- RbPBr6 (C2/m): HSE12 computed minimum direct band gap 2.131 eV, m_h* (harmonic average over directions) 1.054 m_e
- copper germanium sulfide (Imm2), ε_[010] = -0.75%, uniaxial: DFT-HSE06 cell volume per atom 18.6 Å³ per atom
- Co5Ti (Amm2): DFT-r2SCAN (remark: doubtful) net magnetic moment μ 1.03 μB per atom
- VPt3Zn2 (P4/mmm): DFT-HSE06 frequency of the lowest Γ-point optical mode (negative values denote imaginary frequencies) 57.10 1/cm
- Sn3S2Te (P-3m1): PET-MAD-S 1.6 (machine-learned potential) cell volume per atom 27.2 Å³ per atom
- Hf5BN4 (I4/m): BLYP DOS within ~0.2 eV of E_F 0.269 states/eV per atom
- Zr4Ti4Si3Ge (I4mm): r2SCAN+D3(BJ) DOS within ~0.4 eV of E_F 0.765 states/eV per atom, energy of mixing ΔE_mix (reference states: ZrTiSi and ZrTiGe, both in space group P4/nmm) -0.021 meV per atom
- BaAu3 (R-3m): SOGGA11 E_f -0.47 eV/atom
- Os2B3 (P63/mmc): PET-OMAD-S (machine-learned potential) E_f -0.26 eV/atom
- L12 Au3Cu, ε_[111] = -4.5%, uniaxial: DFT-HSE06 (remark: without LO-TO splitting) maximum zone-center phonon frequency (no LO-TO splitting) 168 1/cm
- Sn5GeSi4 (Imm2): PET-MAD-S 1.6 (machine-learned potential) shear modulus (VRH average) 30.62 GPa, Young's modulus (Voigt–Reuss–Hill average) 77.84 GPa, VRH Poisson's ratio 0.271, H_V (empirical estimate) 4.624 GPa, polycrystalline longitudinal sound velocity 4.555 km s⁻¹, transverse elastic wave velocity in the polycrystal 2.554 km s⁻¹
- Sr4YSc7O16 (Pm): DFT-PBEsol frequency of the lowest Γ-point optical mode (negative values denote imaginary frequencies) 87.35 1/cm, direction-averaged optical dielectric constant 4.542, n_∞ (orientational average) 2.131
- Ti5W (P-1): DFT-r2SCAN frequency of the lowest Γ-point optical mode (negative values denote imaginary frequencies) 115.0 1/cm
- InPb (P4/mmm): DFT-r2SCAN cell volume per atom 28.9 Å³ per atom
- Mg2Hg2ZnS5 (Cm): DFT-r2SCAN (remark: doubtful) m_h* (harmonic average over directions) 0.482 m_e
- AsSeCl (P3m1): PET-MAD-S 1.6+D3(BJ) (machine-learned potential) cell volume per atom 23.7 Å³ per atom
- BeOsGe (I4mm): DFT-PBEsol compression modulus 232 GPa
- NbMoPt6Zn4 (I4/mmm): r2SCAN+SOC DOS within ~0.4 eV of E_F 0.400 states/eV per atom, energy of mixing ΔE_mix (reference states: MoPt3Zn2 and NbPt3Zn2, both in space group P4/mmm) -10.82 meV per atom
- SrPdH2 (R-3m), keeping the BaPdH2 lattice: M06-2X computed minimum direct band gap 3.725 eV
- CeSnO4 (P4/mmm), -1.5% biaxial strain parallel to (001): SevenNet-l3i5 (machine-learned potential) cell volume per atom 12.4 Å³ per atom
- Mg2HgBN3 (P63/mmc): PET-OMat-S (machine-learned potential) (remark: doubtful: the cell is unstable against strain in DFT) shear modulus (VRH average) 23.38 GPa, Young's modulus (Voigt–Reuss–Hill average) 64.70 GPa, stiffness matrix element C11 124.9 GPa, stiffness matrix element C12 106.3 GPa, stiffness matrix element C13 38.82 GPa, stiffness matrix element C33 217.9 GPa
- Ge9Si (R3m): MS-B86bl computed band gap E_g 0.44 eV
- SrIn2O4 (Pnma), -2% biaxial strain in the (010) plane: DFT-PBEsol frequency of the lowest Γ-point optical mode (negative values denote imaginary frequencies) 72.11 1/cm, direction-averaged optical dielectric constant 4.662, n_∞ (orientational average) 2.159
- NbRuC (P3m1): optB88-vdW (remark: doubtful: it includes the strain energy of another functional's geometry) E_f -0.08 eV/atom